Simulation summary

Compound & Symmetry & Case & Method & Result \\
\hline
TaZr$_3$N$_2$ & Cmcm, No. 63 & neutral O at an interstitial site ($\mathrm{O_{i}}$), supercell of 24 atoms & HISS & electronic density of states near the Fermi level (within about 0.4 eV) 0.326 states/eV per atom \\
AgNbHf$_2$ & P4/mmm, No. 123 & neutral antisite Hf on the Nb sublattice (HfNb), supercell of 32 atoms & PBEsol & electronic density of states near the Fermi level (within about 0.4 eV) 1.017 states/eV per atom \\
filled skutterudite Pt$_4$ThGe$_{12}$ & - & neutral missing Ge atom (VGe), supercell of 34 atoms & r2SCAN & electronic density of states near the Fermi level (within about 0.4 eV) 0.377 states/eV per atom \\
1T-VS2 & P-3m1 & Ga substituting for V, 1 in 9 & BEEF-vdW & electronic density of states near the Fermi level (within about 0.4 eV) 0.619 states/eV per atom; degree of spin polarisation around E$_F$ 27.43 %; net spin magnetic moment per cell 5.468 μB; largest local magnetic moment (spin contribution) 0.794 μB \\